First-principles data

* gallium(III) phosphide (GaP) (F4̄3m, no. 216), interstitial Ni at the core of the 90° Shockley partial dislocation with Ga core atoms, Burgers vector 1/6⟨112⟩, line along ⟨110⟩, glide plane (111), core structure: glide set, with the double-period reconstruction, one defect per 15.4 Å of line: HSE06 on r2SCAN geometries (remark: not checked against measurements; includes the potential of a charged line, which depends on the cell) (+2/+1) transition level above the bulk valence band maximum for the defect at the dislocation core 0.83 eV, (+1/0) transition level above the bulk valence band maximum for the defect at the dislocation core 1.48 eV
* carborundum (SiC) (F4̄3m, no. 216), Si vacancy at the C-type core of the pure-edge Lomer dislocation, Burgers vector 1/2⟨110⟩, line along ⟨110⟩, glide plane (001), core structure: 5/7 ring, one defect per 12.3 Å of line: r2SCAN (remark: not checked against measurements; the crystal between the cell's cores is strongly sheared; a neighbour fills the vacancy at the core or in the bulk) (+1/0) transition level above the bulk valence band maximum for the defect at the dislocation core 1.00 eV, Fermi level above the bulk VBM at which the defect in the bulk changes between charge states +2 and +1 1.03 eV, Fermi level above the bulk VBM at which the defect in the bulk changes between charge states +1 and -1 1.50 eV
* indium(III) phosphide (InP) (F4̄3m, no. 216), Ti_In substitutional defect at a 30° Shockley partial with P core, Burgers vector 1/6⟨112⟩, line along ⟨110⟩, glide plane (111), core structure: glide set, with its core atoms paired along the line, one defect per 16.7 Å of line: r2SCAN (remark: not checked against measurements) (+1/0) transition level above the bulk valence band maximum for the defect at the dislocation core 0.60 eV, Fermi level above the bulk VBM at which the defect in the bulk changes between charge states +1 and 0 0.66 eV